Simulation summary

Task: estimate the r²SCAN ΔSCF result for a Ga atom (with a share of the trapped electrons; neighbours O at 1.88, 1.95, 2.03 and 2.09 Å; nearest metal Ga at 2.41 Å; 2.56 Å from the defect) at interstitial H (charge -1; as a hydroxyl; nearest metals Ga at 2.4 Å, Ga at 2.6 Å, Ga at 2.7 Å, Zn at 3.0 Å and Ga at 3.2 Å) in Ga-Zn-O in the amorphous phase (Ga:Zn at. ratio 5:1) (remark: not checked against measurements; a learned potential made the glass; metals trap two of the electrons; without the cell's charged background, about 0.2 eV higher per unit of positive charge).
Answer: Ga 2p core-level binding energy shift relative to the Ga average in the defect-free film -0.58 eV

Q: What does hybrid DFT (HSE06) give for Pt on Li's site in ferroelectric LiTaO3 in R3c (remark: spin-orbit coupling matters here, and is left out; less sure for a partly filled d or f shell; the carriers may be the host's own; a charge may not be stable; the host's gap is unsure)?
A: The (4+/3+) level relative to the valence band maximum is 0.62 eV and the (4+/3+) level's depth below the conduction band minimum is 4.80 eV.

Task: estimate the r²SCAN+rVV10 result for a single Ru adatom on a MoTe$_2$ monolayer (unreacted with the surface) (remark: this method missed its lab check; an atom lies within the surface).
Answer: adatom binding energy E$_b$, free-atom reference (positive = bound) 4.13 eV

Task: estimate the r²SCAN ΔSCF result for Sr on Hf's site next to interstitial F in monoclinic HfO2 in P21/c (charge -3, atom: O with 3 Hf at 1.97 to 2.85 Å, 1 O at 2.39 Å, 1 F at 2.41 Å and 1 Sr at 2.41 Å, 2.4 Å from the defect) (remark: such values missed their lab check).
Answer: ΔE$_B$(O 1s) relative to the same site in the perfect lattice -1.50 eV, O 1s core-level binding energy shift relative to the average over O sites in the perfect crystal -1.74 eV, initial-state component of the oxygen 1s XPS chemical shift, referenced to the same crystallographic site in the defect-free host -1.45 eV and final-state contribution to the O 1s core-level shift relative to the same site in the perfect crystal -0.05 eV

Task: estimate the r²SCAN on HSE06 geometries result for the complex formed by a substitutional phosphorus impurity and a germanium vacancy (PGe–VGe) in diamond-cubic Ge (at the measured lattice, charge -2, spin 1/2, about Cs symmetry, nucleus: Ge with 4 Ge at 2.45 to 2.46 Å, 4.32 Å from the atom with the most spin, mean of 2 alike) (remark: probably depends on the cell's size; sensitive to the k-mesh).
Answer: atomic spin population (Voronoi partitioning) 0.017 electrons

Q: What does transition-state theory on PBEsol with r²SCAN+rVV10's prefactor give for a single Co adatom on two layers of pseudomorphic Ir on Ru(0001) (remark: not checked against measurements; the added element's arrangement is assumed)?
A: The per-path rate constant for hopping in the lowest-barrier direction at 25 °C is 1.2e+07 s⁻¹, the per-path rate constant for hopping in the lowest-barrier direction at 100 °C is 1.4e+08 s⁻¹, the per-path rate constant for hopping in the lowest-barrier direction at 250 °C is 2.3e+09 s⁻¹ and the per-path rate constant for hopping in the lowest-barrier direction at 400 °C is 1.1e+10 s⁻¹.

Task: estimate the hybrid DFT (HSE06) result for C on O's site next to Ga on Zr's site in monoclinic ZrO2 in P21/c (charge +2, spin 1/2, on the O site with 3 Zr at a mean 2.09 Å, about C1 symmetry, nucleus: Zr with 7 O at 2.05 to 2.28 Å, 3.11 Å from the atom with the most spin) (remark: the isotropic part lacks core polarization).
Answer: ⁹¹Zr dipolar hyperfine term T (A∥ = a$_{iso}$ + 2T) -1.59 MHz

Q: What does HSE06-D3(BJ)//r²SCAN+rVV10 give for the etch step (*O)2Si(OH)2 + H2O(g) + H2O(g) → (*O)Si(OH)3 + *OH + H2O(g) (H2O breaking the Si-O back bond, with a second H2O as the proton's relay; once the site has reacted with 1 H2O) on α-cristobalite SiO2(101) with 4.9 NH2 per nm² (1.63 nm² cell) (remark: not checked against measurements; a better way to the gas may need less; the surface is metastable, as it has a lower form)?
A: The E$_{des}$ of the gaseous product is 0.72 eV.

Q: What does HSE06-D3(BJ) on r²SCAN+rVV10 geometries give for a SnS$_2$-supported HfSSe layer (Se-Hf-S upward) in AbC CaB registry (stacking listed bottom to top, anions in uppercase, layers strained to a common in-plane lattice constant) (remark: not checked against measurements; sensitive to the layer spacing, which this method didn't relax)?
A: The total energy referenced to the AbC AbC stacking order is 124.33 meV per unit cell.

Task: estimate the hybrid DFT (HSE06) result for gold replacing scandium (AuSc) in ScAl$_7$N$_8$ in Cm (ordered alloy, chemical potentials referenced to the elemental phases) (remark: a hybrid suits this metal reservoir poorly; not checked against measurements).
Answer: defect formation energy of the -2 charge state for E$_F$ at the valence band edge 13.83 eV

Q: What does r²SCAN+rVV10 give for EtOH adsorbed on InP(100)-(2×2), ending in P dimers with one H each (coverage 0.72 per nm², intact)?
A: The net charge of the adsorbed species by Bader partitioning is -0.03 e and the vacuum level shift ΔE$_{vac}$ due to adsorption is -0.34 eV.

Task: estimate the r²SCAN with HSE06 band edges result for interstitial nickel ($\mathrm{Ni_{i}}$) in GaAl$_3$P$_4$ in P$\bar{4}$3m (ordered phase of the alloy, optimal growth conditions for incorporation, Ni chemical potential -0.47 eV relative to its elemental reference) (remark: a lower state may be missing; the defect may not keep this charge in a larger cell; an unsure finite-size correction; not checked against measurements).
Answer: defect formation energy of the +3 charge state for E$_F$ at the valence band edge 1.44 eV

Task: estimate the HSE06 on r²SCAN geometries result for a Zn atom (bonded to 4 O; to 5 O without the defect; 3.08 Å from the defect) at an O vacancy holding two H (charge +2; as one H on metal and a hydroxyl; the missing O was bonded to 4 Zn; nearest metals Zn at 1.9 Å, Zn at 1.9 Å, Zn at 2.0 Å, Zn at 2.0 Å and Ga at 3.6 Å) in non-crystalline In–Ga–Zn oxide with [In]:[Ga]:[Zn] = 5:1:6 (remark: such values missed their lab check; a learned potential made the glass).
Answer: C_Q(⁶⁷Zn) 33.0 MHz

Task: estimate the hybrid DFT (HSE06) result for interstitial In near the a-SiO$_2$/a-InGaZnO$_4$ interface in structure model 2 (host a-SiO$_2$, depth from interface 1: 0.6 Å, bonded neighbors: 6 O at q = +3, 6 O at q = +1) (remark: one site in one model; includes a wider rearrangement of the stack; not converged with the cell's size; this method missed its lab check; includes rebonding).
Answer: offset ΔQ of the potential energy minima in the configuration coordinate diagram, +3/+1 19.3 amu^½ Å

Task: estimate the r²SCAN+rVV10//rev-vdW-DF2 result for the reaction Ni(CO)$_4$* → Ni(CO)$_3$* + CO* on the Ni/Si termination of NiSi(111) precovered by CO at 6.9 per nm² (in-plane cell area 1.16 nm²) (remark: the same calculation in rev-vdW-DF2 missed its lab check on clean surfaces' barriers; the surface itself rearranges; the layer rearranges into a higher form than its reference, and a lower one may exist; it binds differently on the clean surface; the clean surface's value is doubtful).
Answer: coverage-induced shift of the transition-state energy from its clean-surface value, both relative to the gas phase 0.96 eV

Task: estimate the r²SCAN+rVV10 result for rs-AlN with 12.5 cation% Ga and 12.5 cation% Gd (cell and ions relaxed to zero stress, single Al$_{36}$Ga$_6$Gd$_6$N$_{48}$ SQS cell) (remark: this method missed its lab check).
Answer: energy above the wurtzite phase 443.0 meV per formula unit

Q: What does r²SCAN on HSE06 geometries give for the complex formed by fluorine replacing oxygen and phosphorus replacing silicon (FO–PSi) in zircon-type HfSiO$_4$ (charge -1, spin 1/2, about C1 symmetry, nucleus: O with 1 Si at 1.66 Å and 2 Hf at 2.07 to 2.28 Å, 2.87 Å from the atom with the most spin) (remark: this charge is never the stable one)?
A: The nuclear quadrupole coupling constant of ¹⁷O is 3.00 MHz and the atomic spin population (Voronoi partitioning) is 0.015 electrons.

Task: estimate the hybrid DFT (HSE06) result for Ru on Al's site in alpha-Al2O3 in R-3c (charge -2, spin 1/2, about C1 symmetry, nucleus: O with 4 Al at 1.84 to 2.02 Å, 4.77 Å from the atom with the most spin) (remark: this charge is never the stable one).
Answer: p-orbital spin population in the atom's PAW sphere 0.003 electrons

Task: estimate the HSE06 on r²SCAN geometries result for an In atom (bonded to 6 O; 3.67 Å from the defect) at interstitial H (charge -1; as a hydroxyl; nearest metals Zn at 2.2 Å, In at 2.3 Å, In at 2.6 Å, In at 2.8 Å and In at 3.4 Å) in In-Zn-O in the amorphous phase (In:Zn at. ratio 5:1) (remark: such values missed their lab check, which had only other elements; a learned potential made the glass; it may ionize in a larger cell; metals trap two of the electrons, and in HSE06 such forms are almost never as stable as charge +1).
Answer: ¹¹⁵In quadrupolar coupling constant C_Q 158 MHz

Task: estimate the r²SCAN on HSE06 geometries result for mercury replacing aluminum (HgAl) in wurtzite AlN (charge +1, spin 1, about Cs symmetry, nucleus: Al with 4 N at 1.87 to 1.89 Å, 1.89 Å from the atom with the most spin, mean of 2 alike) (remark: the isotropic part lacks core polarization).
Answer: ²⁷Al isotropic hyperfine coupling constant -11.4 MHz and ²⁷Al anisotropic hyperfine constant b (A∥ = a + 2b) 0.33 MHz

Task: estimate the LC-ωPBE-D3(BJ)/SMD//B3LYP-D4 result for the aqueous cleavage of the Si-O bond of Si(OH)3-OGe(OH)3 (a cluster model of SiGe's oxide) by HF2⁻ with NH4⁺ (3 additional explicit water molecules, 1 M preassociated etchant, associative pathway) (remark: this method missed its lab check; the change with temperature is unreliable).
Answer: base-10 logarithm of the per-bond Eyring rate in s⁻¹ at 80 °C and a pre-associated etchant concentration of 1 mol L⁻¹ 4.0

Q: What does harmonic transition-state theory on rev-vdW-DF2 give for the surface reaction CH$_3$OH_ads → CH$_3$O_ads + H_ads on Mo(110) with 2.9 × 10¹⁴ cm⁻² of preadsorbed (CH$_3$)$_3$CN (in-plane cell area 1.75 nm²) (remark: this method missed its lab check on clean surfaces' barriers; any barrier to entering the layer is left out)?
A: The log10 of the reactive sticking probability at 300 °C, assuming no blocking by the layer is -0.7.

Q: What does HISS give for interstitial O near the interface of nitrided SiO2 on Si(110) (9.4 Å into the Si from interface 2, bonded to 2 Si at charge 0) (remark: one site in one model; shallow levels aren't counted)?
A: The charge state stable for all Fermi levels in the Si band gap is 0.00 e.

Q: What does HSE06 (relaxed in HSE06) + transition-state theory with r²SCAN prefactors give for H interstitial in amorphous In-W-O (In:W = 5:1) (165-atom model no. 4) (remark: a learned potential made the glass; the activation energy is too high, to judge by measurements on In-Ga-Zn oxides)?
A: The effective activation energy of defect diffusion, charge state +1, 100 to 400 °C is 1.30 eV and the common logarithm of the pre-exponential diffusion constant D₀ in cm² s⁻¹, charge state +1, 100 to 400 °C is -1.5.

Q: What does LAK on r²SCAN geometries give for a Ga atom (bonded to 4 O; 3.84 Å from the defect) at an O vacancy with one H 2.5 Å away (charge -1; as H on metal; the missing O was bonded to 3 Ga; the metals nearest to the vacant site are Ga at 1.1 Å, Ga at 1.6 Å, Ga at 2.5 Å, Ga at 3.1 Å and Ga at 3.4 Å) in a-Ga$_2$O$_3$ (remark: such values missed their lab check; a learned potential made the glass; metals trap two of the electrons)?
A: The ⁷¹Ga C_Q is -11.8 MHz.

Q: What does ωB97M-V//ωB97X-D3(BJ) give for the gas-phase dissociative electron attachment e⁻ + LaEt2(OH) → LaEt(OH) + C2H5⁻ (remark: not checked against measurements)?
A: The thermochemical threshold at 0 K is 2.87 eV.

Task: estimate the LAK with a full core hole on r²SCAN geometries result for an O atom (neighbours Ga at 1.82 Å (which has 4 O), Ga at 1.92 Å (5 O), Ga at 2.02 Å (5 O)) in amorphous In-Ga oxide (In:Ga = 1:5) (defect-free, quenched sample 8, 1 eV broadening, energy scale calibrated to ZnO's measured peak) (remark: such values missed their lab check; a learned potential made the glass).
Answer: O K-edge XANES onset energy at σ = 0.25 Mb 532.51 eV, O K-edge XAS centroid (528–548 eV) 539.04 eV, O K-edge XAS peak position (1st of 3 peaks) 534.2 eV, E$_{peak}$ (O K-edge XAS, 2nd of 3 peaks) 539.8 eV and energy of the 3rd of 3 absorption maxima at the oxygen K edge 546.4 eV

Q: What does DFT (r2SCAN) give for N on O's site next to Y on Hf's site in HfZrO4 in Pc (polar orthorhombic phase, Hf and Zr in alternate (001) planes, charge +2, on the O site with 2 Zr at 2.04 to 2.16 Å and 1 Hf at 2.13 Å) (remark: such values missed their lab check, which had only other elements)?
A: The Zr 3d XPS binding energy shift from the pristine host (initial-state approximation, one atom 2.4 Å away from the defect center) is -0.09 eV, the Zr 3d XPS binding energy shift from the pristine host (initial-state approximation, one atom 2.6 Å away from the defect center) is 0.23 eV and the Hf 4f XPS binding energy shift from the pristine host (initial-state approximation, one atom 4.7 Å away from the defect center) is 0.49 eV.

Task: estimate the HSE06 on r²SCAN geometries result for an O atom (bonded to 1 In, 1 Ga and 1 Zn at 1.84 to 2.15 Å) in non-crystalline In–Ga–Zn oxide with [In]:[Ga]:[Zn] = 3:2:1 (quenched, defect-free, sample ID 7) (remark: such values missed their lab check; a learned potential made the glass).
Answer: NQCC C_Q for ¹⁷O 4.28 MHz

Task: estimate the LDA + Landauer transport result for Co substituting for Ru at the Σ5 (210)[001] symmetric tilt grain boundary in CsCl-type RuAl (0.84 solute atoms per nm²) (remark: the same calculation in r2SCAN missed its lab check on pure metals' clean boundaries; what a magnetic solute adds depends strongly on the functional; may not be converged).
Answer: ΔRA relative to the clean boundary 0.11 fΩ m², RA product 1.79 fΩ m², 1 − T̄ (T̄ = mean electron transmission probability) 70.6 % and Landauer conductance per unit cross-sectional area 0.3937 ×10¹⁵ S/m²

Q: What does PBEsol on rescaled r²SCAN geometries give for a suspended 1.25 nm diameter [0001]-oriented nanowire of Pt$_2$Al$_3$ in P$\bar{3}$m1 (40 atoms/cell, cell formula Al$_{24}$Pt$_{16}$) (remark: not checked against measurements)?
A: The energy per atom relative to the bulk crystal at 0 K is 0.550 eV per atom and the effective surface energy γ$_{eff}$ at 0 K (excess energy per nominal area) is 1.73 J/m².

Q: What does HISS give for a-Ga-Sn-Zn-O (Ga:Sn:Zn = 1:2:4) containing an H_i defect (average over sites) (remark: a learned potential made the glass; not checked against measurements)?
A: The minimum single-hop proton migration barrier to another O, q = +1 is 0.81 eV and the lowest saddle-point energy relative to the initial site for one H hop between metals, q = -1 is 0.99 eV.